DFT results

## AuV2C (space group R3m)
HSE06 hybrid DFT results
theoretical band gap: 0.00 eV